First-principles data

dissociation of adsorbed cyclo[CH2CH2CH2CHCH] into cyclo[CH2CH2CHCHCH]* and H* on Rh(111) | harmonic transition-state theory on RPBE//rev-vdW-DF2 | base-10 logarithm of the forward reaction rate constant in s⁻¹ at 200 °C 7.6 | base-10 logarithm of the forward reaction rate constant in s⁻¹ at 300 °C 8.5 | base-10 logarithm of the forward reaction rate constant in s⁻¹ at 400 °C 9.2 | log10 kb (s⁻¹ per site, unit coverages) at 300 °C 7.3 | log10 of the probability of reaction per surface impingement from the gas at 300 °C -7.8
Si(110) with a single hydrogen atom chemisorbed on each first-layer silicon atom, etch step (*Si)(*SiH)SiCl2 → the surface without it + SiCl2(g) (SiCl2 leaving; once the site has reacted with 1 HCl), 1.25 nm² surface cell | HSE06-D3(BJ)//r2SCAN+rVV10 (remark: not checked against measurements) | reaction energy (to the adsorbed products, before desorption) 1.20 eV
Rh2Sb (#62), r²SCAN meta-GGA geometry, axes labelled c, a, b from longest to shortest | r2SCAN + spin-orbit coupling + Boltzmann transport with a constant mean free path (remark: not checked against measurements) | relative resistivity change in a transverse magnetic field (orbital effect, averaged over three axes, B times mean free path of 100 T nm) 2.3 % | relative resistivity change in a transverse magnetic field (orbital effect, averaged over three axes, B times mean free path of 1000 T nm) 57 % | longitudinal Lorentz-force magnetoresistance Δρ/ρ0 (three-axis mean, B × mean free path = 100 T nm) 0.69 % | longitudinal Lorentz-force magnetoresistance Δρ/ρ0 (three-axis mean, B × mean free path = 1000 T nm) 13 %
gaseous HfCpF3 | PBE0-D3(BJ) | shortest center-to-ligand Hf-C distance 2.495 angstrom | longest Hf–C coordination distance at the Hf center 2.501 angstrom | Hf-L bond length (L bound through F) 1.905 angstrom | IAO net atomic charge on the central hafnium atom 1.81 e | net atomic charge of the central hafnium atom by Bader partitioning 2.65 e
gas-phase reaction RuF4 → RuF3 + F | ωB97M-V//PBE0-D3(BJ) (remark: not checked against measurements) | reaction enthalpy at 298 K 323.5 kJ/mol
Si2N2O (Cmc21), Fe on Si's site, charge -2, spin 2, about C1 symmetry, nucleus: O with 1 Si at 1.56 Å and 1 Fe at 1.88 Å, 1.88 Å from the atom with the most spin | r2SCAN on HSE06 geometries | ¹⁷O quadrupolar coupling constant CQ -2.16 MHz | Voronoi atomic spin population ρ 0.110 electrons
C on an interfacial Si site (coincidence interface, Si-terminated CoSi2(111) / Ta-terminated WC-type TaN(0001)), 1 solute per 0.86 nm², 7:12 surface unit cell match, twist angle 10.9°, TaN strain -2.2% and -2.2% | RPBE (remark: the same calculation in r2SCAN missed its lab check; an idealized interface, with no sites tried inside the TaN; the conductor would break within itself first) | Rice-Wang change in work of separation per solute atom, solute on the CoSi2 fracture surface (negative if embrittling) 1.42 eV
reaction Cu(dmap)2* → Cu(CH3N(CH3)CH2C(CH3)O)(dmap)* + H* on Cu(111), dmap: 1-dimethylamino-2-propoxide | r2SCAN+rVV10//rev-vdW-DF2 (remark: the same calculation in rev-vdW-DF2 missed its lab check) | energy barrier for the surface reaction from the adsorbed initial state 0.78 eV | transition-state level on the energy profile, with the gas-phase reactant as zero -1.86 eV
amorphous phase of In-Ga-Zn-O with 1:1:4 cation stoichiometry, Zn atom (neighbours O at 1.91, 2.03 and 2.13 Å; H at 1.63 Å; nearest metal Zn at 2.93 Å; 1.63 Å from the defect) at interstitial H (charge -1; as H on metal; nearest metals Zn at 1.6 Å, Zn at 2.0 Å, Zn at 2.5 Å, Zn at 2.7 Å and Zn at 3.1 Å) | HSE06 ΔSCF on r2SCAN geometries (remark: not checked against measurements; a learned potential made the glass; usually not the lowest form at this charge; without the cell's charged background, about 0.2 eV higher per unit of positive charge) | EB(Zn 2p) − ⟨EB(Zn 2p, defect-free film)⟩ 0.02 eV
gas-phase reaction LaMe3 → LaMe2 + Me | ωB97M-V//PBE0-D3(BJ) (remark: not checked against measurements) | enthalpy of bond dissociation at 298 K 269.5 kJ/mol | Gibbs free energy of reaction at 298 K and 1 bar 228 kJ/mol | Gibbs free energy of reaction at 500 K and 1 bar 198 kJ/mol | Gibbs free energy of reaction at 700 K and 1 bar 168 kJ/mol
amorphous In-Zn-O with In:Zn = 5:1, O atom (bonded to 3 In at 2.06 to 2.26 Å), quenched, defect-free, sample ID 1 | r²SCAN (remark: such values missed their lab check; a learned potential made the glass) | ¹⁷O C_Q 3.45 MHz | EFG asymmetry parameter η 0.39
hydrogen–vacancy complex (one H in V_O) in low-density amorphous InGaZnO4 with ρ = 4.75 g/cm³, H bound to Ga/Zn at 1.58/1.96 Å, q = -1, no O closer to H than the one at 2.79 Å | r²SCAN (remark: a learned potential made the glass; this method's wavenumbers just missed their lab check) | ω_max of H (harmonic) 1805 cm^-1 | net charge on H by Bader partitioning -0.41 e
Si0.5Ge0.5(100)-(2×1), with one Cl on each dimer atom, reaction Cl* + Si2H6 → H* + SiH2(SiH3)Cl, 1.22 nm² cell | rev-vdW-DF2//r2SCAN+rVV10 (remark: r2SCAN+rVV10 missed its lab check on barriers; a lower path may exist; one random arrangement of the alloy) | transition-state energy relative to the separated reactants 1.10 eV
gas-phase reaction Rh(EtCp)(CO)2 → Rh(EtCp)(CO) + CO | PBE0-D3(BJ) (remark: not checked against measurements; a ground state's spin is unsure) | enthalpy of bond dissociation at 298 K 236.2 kJ/mol | ΔS_rxn at 298 K and 1 bar 157 J/(mol K)
amorphous Si3N4 with 4.3 NH2 and 4.3 NH per nm², reaction NH2* + BuSH → SBu* + NH3 (BuSH = butanethiol), 1.16 nm² cell, gas at 10 Pa | transition-state theory on optB88-vdW//r2SCAN+rVV10 (remark: r2SCAN+rVV10 missed its lab check on sticking probabilities; its edge-sharing tetrahedra may be unusually reactive; one patch of a glass that a learned potential made; the slab has a lower form) | Arrhenius activation energy for reaction from the adsorbed state (250 °C) 1.07 eV | log k (base 10, k in s⁻¹) for the surface reaction from the adsorbed state at 250 °C 1.2 | log10(k_−1/s⁻¹) for the reverse step at 250 °C 1.2 | log10 of the reaction probability per surface collision at 250 °C -8.7
RuO4 on hydroxylated monoclinic ZrO2(-111) with 4.5 bridging OH per nm², non-dissociative adsorption, θ = 0.75 nm⁻² | RPA@PBEsol//r2SCAN+rVV10 (remark: not checked against measurements; a bond of the surface opens) | electronic adsorption energy ΔE_ads, exothermic negative -1.20 eV
W(CO)4(PF3)(g) dissociating to W(CO)4(g) and PF3(g) | ωB97M-V//ωB97X-D3(BJ) (remark: not checked against measurements) | bond dissociation energy at 0 K 1.77 eV
Ru (#194), exchange of a solute Ir atom with a neighboring Ru vacancy, 2.64 Å hop along (0.33, 0.67, 0.5) in fractional coordinates | r2SCAN + a wind-force scattering model (remark: this method missed its lab check; its sign is often wrong in transition metals) | wind effective valence times resistivity, K, with the current parallel to the atomic jump (negative sign for a wind force along the electron flow) 93 micro-ohm cm | electromigration wind coefficient K, ρ × Z*_wind, with j ∥ c (negative = force in the direction of electron flow) 100 micro-ohm cm | electron wind force coefficient K, ρZ*_wind, for I ⊥ c axis (negative if the atom is driven along the electron flow) 81 micro-ohm cm
ZrO2:Ge (3.12 cat%) in the monoclinic P21/c phase, stress-free, Zr31GeO64 SQS supercell, one configuration | GGA-PBEsol (remark: not checked against measurements) | E − E_Pca2_1 -49.3 meV per formula unit
Ta4N3 (#139), tungsten diffusion by exchange with a vacancy, ordered compound, not a random alloy, X_Ta–V_Ta pair (X = migrating atom) | RPBE on r2SCAN geometries (remark: not checked against measurements) | vacancy–solute binding energy, positive for attraction 0.08 eV
Hf0.5Zr0.5O2 with the monoclinic P21/c structure, Gd acceptors on 6.25% of the cation sublattice, O-site vacancies (1.56%) providing charge compensation, on a (001) polar-phase template at -3% epitaxial strain, in its own energetically favored orientation, one Hf15Zr15Gd2O63 quasirandom configuration | r2SCAN+rVV10 | mean Z* of Gd 3.97 e | mean Z* of Hf 5.16 e | mean Z* of Zr 5.25 e | mean Z* of O -2.60 e
amorphous SiCN:H dielectric whose H atomic fraction is 39% (represented by Si36N22C28H54), reaction Si-H + CH3OH → Si-OCH3 + H2 of one molecule with one Si-H bond, one typical bond, r(Si–H) = 1.5 Å, CN(attacked Si) = 1 H + 1 N + 2 C, CN(leaving H) = 1 Si | r2SCAN on r2SCAN+rVV10 geometries (remark: not checked against measurements; the glass is a bond-switching model) | relative energy ΔE of the reactant complex (free gas + empty glass = 0) -0.30 eV
CH3CH2I adsorbed on Mo(110) precovered with 2.7 CH2CHCH2 per nm², 1.12 nm² cell | optB88-vdW//rev-vdW-DF2 (remark: the same calculation in rev-vdW-DF2 missed its lab check on clean surfaces) | adsorbate binding energy (negative = attractive) -1.15 eV | ΔE_ads relative to the clean surface (positive = weaker adsorption) 0.26 eV
the gas-phase ion-pair formation e⁻ + IrO2Cl → IrO2⁺ + Cl⁻ + e⁻ | ωB97M-V//ωB97X-D3(BJ) (remark: not checked against measurements) | thermodynamic threshold (T = 0 K) 10.38 eV
MoOBr3 (#14) | optB88-vdW//rev-vdW-DF2 (remark: not checked against measurements; open d shells are described poorly without a U) | harmonic enthalpy of formation at 298 K from solid Mo, O2 gas at 1 bar and Br2 gas at 1 bar -1.229 eV per atom
gas-phase reaction WO2Br2 → WO2Br + Br | r2SCAN+rVV10//PBE0-D3(BJ) (remark: not checked against measurements) | reaction enthalpy at 298 K 395.4 kJ/mol
α-quartz SiO2 (#154), oxygen-site vacancy, charge +1, spin 1/2, about C1 symmetry, nucleus: Si with 3 O at 1.62 Å, with the most spin | HSE06 (remark: this charge is never the stable one; the isotropic part lacks core polarization) | ²⁹Si Fermi contact term -1170 MHz | ²⁹Si anisotropic HFCC A_aniso (A∥ = A_iso + 2A_aniso) -57.8 MHz
wurtzite GaN doped with 50% Y on the cation sites, stress-free, Ga24Y24N48 SQS supercell, one configuration | r2SCAN+rVV10 (remark: not checked against measurements) | open-circuit LA velocity along c, vL^D 6.17 km s⁻¹
wurtzite ZnO (P63mc), C on O's site | DD-RSH-CAM | minimum C–O interatomic distance in charge state +4 1.13 angstrom | Δr(C) from the lattice site, q = +4 1.96 angstrom | minimum C–O interatomic distance in charge state +3 1.19 angstrom | Δr(C) from the lattice site, q = +3 1.42 angstrom | minimum C–O interatomic distance in charge state +2 1.30 angstrom | Δr(C) from the lattice site, q = +2 1.32 angstrom
reaction C6H6* → cyclo[CCHCHCHCHCH]* + H* on Si-terminated tetragonal WSi2(112) | optB88-vdW//rev-vdW-DF2 (remark: the same calculation in rev-vdW-DF2 missed its lab check) | energy barrier for the surface reaction from the adsorbed initial state 1.37 eV | transition-state level on the energy profile, with the gas-phase reactant as zero 0.38 eV
amorphous-phase Al2O3, θ(F) = 7.2 nm⁻², reaction Al* + 3 F* + 2 pyridine(g) → Al vacancy + AlF3(py)2(g) (py = pyridine) at a top Al atom (originally bonded to 2 O and 2 F), 1.11 nm² surface cell | RPBE//r2SCAN+rVV10 (remark: not checked against measurements; one patch of a glass that a learned potential made; the surface is metastable, as it has a lower form) | overall reaction energy, normalized per atom removed -0.18 eV
amorphous In-Ga-Zn oxide (In:Ga:Zn = 2:3:1), In atom (with a share of the trapped electrons; neighbours O at 2.19, 2.21, 2.35 and 2.39 Å; nearest metal Ga at 2.83 Å; 3.14 Å from the defect) at interstitial H (charge -1; as a hydroxyl; nearest metals Ga at 2.5 Å, Ga at 2.6 Å, Ga at 2.6 Å, In at 2.9 Å and In at 2.9 Å) | r²SCAN (remark: such values missed their lab check, which had only other elements; a learned potential made the glass; it may ionize in a larger cell; metals trap two of the electrons, and in HSE06 such forms are almost never as stable as charge +1; the sign means little, as η is near 1) | ¹¹⁵In NMR quadrupolar coupling parameter C_Q 283 MHz | EFG asymmetry parameter η 0.96